DFT results

Q: What does r2SCAN+rVV10 give for a gain peak (mostly the O-H stretch of weakly hydrogen-bonded OH bonded to Si; the 2nd highest in wavenumber of 4 such) in the infrared difference spectrum (after less before, reacting groups only, field normal to the surface, 20 cm-1 line width) of the step O-H* + MoOCl4 → O-MoOCl3* + HCl on (101)-oriented alpha-cristobalite SiO2 with 4.9 Q3 Si-OH surface sites per nm² (1.6 nm² cell) (remark: such values missed their lab check in r2SCAN+rVV10; the product may have lower forms)?
A: The vibrational frequency in the harmonic approximation is 3749 cm⁻¹.

Task: estimate the r2SCAN+rVV10 result for the band of the Si-N stretch of N bonded to two C and Si (mixed with the motion of the slab's own bonds; one mode per cell) at the reacting site after the step Si-H* + Hf(NEtMe)4 → Si-NEtMe* + HfH(NEtMe)3 on Si(100)-(2×1):H with one H bonded to each Si of every dimer (1.2 nm² cell) (remark: the product may have lower forms).
Answer: vibrational frequency in the harmonic approximation 686 cm⁻¹ and harmonic vibrational frequency upon H-to-D isotopic substitution 623 cm⁻¹

Task: estimate the HSE06 at r2SCAN's lattice result for a chlorine–hydrogen defect pair (Cl_O–H_i) in alpha-alumina [R-3c] (charge 0, C1 symmetry, local vibrational mode: the highest of 3, an asymmetric Al-H-Al stretch) (remark: rough, as the stretch pulls hard on its neighbours).
Answer: vibrational wavenumber in the harmonic approximation using a cell with 80 sites and a single k point 2498 cm⁻¹

Q: What does PBEsol at r2SCAN's lattice give for a nitrogen antisite on the silicon site (NSi) in β-silicon nitride (charge +2, Cs symmetry, local vibrational mode: the highest of 4)?
A: The vibrational frequency in the harmonic approximation is 1198 cm⁻¹.